First-principles data

At the RPBE level, P on the Si site at the (131) twin boundary in C54 TiSi2 (area per solute 0.73 nm², axis convention a < b < c) (remark: not checked against measurements) shows a lowest segregation energy, referenced to a substitutional site in bulk TiSi2 (negative values favour segregation) of -0.10 eV.